Computed values

| compound | space group | theory | γ (r2SCAN) [mJ/(mol K²)] |
|---|---|---|---|
| PtBa2 | R-3m | r2SCAN with the coupling to phonons | 3.70 |